[LDA] In and Y co-doped wurtzite AlN (4.17% and 4.17% of cation sites, respectively), σ = 0, single SQS configuration, Al₄₄In₂Y₂N₄₈ (remark: the same calculation in r2SCAN+rVV10 missed its lab check): ε∞ (E ⊥ c) = 4.72, extraordinary component of the high-frequency dielectric tensor, E ∥ c = 4.91